First-principles data

bare Ru(0001), C atom (in C13H17HfO; bonded to 3 H and O) of reacted Hf(MeCp)2Me(OMe) (split into C13H17HfO (on Ru) and CH3 (on Ru)), coverage 0.63 per nm² by r2SCAN ΔSCF on r2SCAN+rVV10 geometries (remark: its lab check passed, but had no case like this; other products may be lower) → C 1s BE (vs. E_F, one-point calibration to experiment) 286.21 eV
hydroxylated monoclinic HfO2(-111), with 2.3 terminal OH and 2.3 bridging OH per nm², C atom (bonded to 3 H and O; one of 4 alike) of intact adsorbed Hf(OMe)4, coverage 0.76 per nm² by HSE06 ΔSCF on r2SCAN+rVV10 geometries (remark: its lab check passed, but had no case like this; a bond of the surface opens) → C 1s XPS peak position on a binding-energy scale zeroed at the adsorbate-free surface's vacuum level and calibrated with one measured line 291.19 eV
SiO2 (amorphous, dried, strained and exposed Si, free OH: 1.4/nm²), C atom (bonded to 3 H and C; one of 3 alike) of intact adsorbed (2,4-dimethylpentadienyl)(ethylcyclopentadienyl)ruthenium, 0.69 nm⁻² coverage by r2SCAN ΔSCF on r2SCAN+rVV10 geometries (remark: its lab check passed, but had no case like this; one small patch, and a learned potential made the glass; the surface is metastable, as it has a lower form) → C 1s XPS peak position on a binding-energy scale zeroed at the adsorbate-free surface's vacuum level and calibrated with one measured line 291.32 eV
hydroxylated alpha-phase Al2O3 (0001) with 15.3 × 10¹⁴ bridging OH groups per cm², C atom (in C2H6Al; bonded to 3 H and Al; one of 2 alike) of the adsorbed product of the step O-H* + AlMe3 → O-AlMe2* + CH4, 0.73 nm⁻² coverage by PBEsol ΔSCF on r2SCAN+rVV10 geometries (remark: its lab check passed, but had no case like this; the product may have lower forms) → C 1s XPS peak position on a binding-energy scale zeroed at the adsorbate-free surface's vacuum level and calibrated with one measured line 287.05 eV
β-Si3N4(0001) surface with 6.0 NH2 and 6.0 NH groups per nm², C atom (in C8H10O2Ru; bonded to 2 H, C and Ru; one of 2 alike) of the adsorbed product of the step Ru(dmbd)(CO)3 → Ru(dmbd)(CO)2* + CO (dmbd = 2,3-dimethylbutadiene), 0.67 nm⁻² coverage by PBEsol ΔSCF on r2SCAN+rVV10 geometries (remark: its lab check passed, but had no case like this; the product may have lower forms) → C 1s XPS peak position on a binding-energy scale zeroed at the adsorbate-free surface's vacuum level and calibrated with one measured line 287.87 eV
gaseous N,N'-dimethyl-2,4-pentanediimine (enamine) (Hnacnac), C atom (bonded to 3 H and N; C-N 1.44 Å), isolated molecule by RPBE ΔSCF on r2SCAN+rVV10 geometries → C 1s core-electron binding energy (CEBE) relative to vacuum after calibration to a single measured line 291.49 eV, C 1s chemical shift referenced to the carbon atom bonded to 4 H in the free CH4 molecule 0.65 eV
gaseous tert-butylamine (tBuNH2), C atom (bonded to 3 H and C; one of 3 alike), free molecule by HSE06 ΔSCF on r2SCAN+rVV10 geometries → C 1s core-electron binding energy (CEBE) relative to vacuum after calibration to a single measured line 290.34 eV, C 1s chemical shift referenced to the carbon atom bonded to 4 H in the free CH4 molecule -0.50 eV
uncovered (111) face of CoSi2 with a terminal silicon–cobalt–silicon trilayer, C atom (in CO; bonded to O, and to Co of the surface) of reacted Co(CO)3(NO) (split into C2CoNO3 (on Co and Si) and CO (on Co)), 0.91 nm⁻² coverage by PBEsol ΔSCF on r2SCAN+rVV10 geometries (remark: its lab check passed, but had no case like this; other products may be lower) → C 1s BE (vs. E_F, one-point calibration to experiment) 286.05 eV
bare Mo(110), C atom (in C12H11Mo; bonded to H, 2 C and Mo, and to Mo of the surface; C-C 1.43 to 1.45 Å, C-Mo 2.22 Å, C-surface Mo 2.35 Å) of reacted Mo(C6H6)2 (split into C12H11Mo (on Mo) and H (on Mo)), coverage 0.89 per nm² by r2SCAN ΔSCF on r2SCAN+rVV10 geometries (remark: its lab check passed, but had no case like this; other products may be lower) → C 1s BE (vs. E_F, one-point calibration to experiment) 284.68 eV
O-covered Ir(111) (0.25 ML, fcc sites, 2×2), C atom (bonded to 3 H and C; one of 2 alike) of intact adsorbed acetone, 0.98 nm⁻² coverage by PBEsol ΔSCF on r2SCAN+rVV10 geometries → C 1s BE (vs. E_F, one-point calibration to experiment) 284.68 eV
Ge(100)-p(2×2) (clean, buckled dimers), C atom (bonded to 3 H and C) of intact adsorbed EtOH, 0.78 nm⁻² coverage by PBEsol ΔSCF on r2SCAN+rVV10 geometries → C 1s XPS peak position on a binding-energy scale zeroed at the adsorbate-free surface's vacuum level and calibrated with one measured line 290.42 eV
clean NiAl(110) surface, C atom (bonded to 3 H and N; one of 8 alike) of intact adsorbed Zr(NMe2)4, 1.08 nm⁻² coverage by RPBE ΔSCF on r2SCAN+rVV10 geometries (remark: its lab check passed, but had no case like this) → C 1s BE (vs. E_F, one-point calibration to experiment) 285.33 eV